Simulation summary

## SrCu₃Si₂ (P6₃/mmc, No. 194)
vdW-DF-cx results
DOS within ~0.4 eV of EF: 0.359 states/eV per atom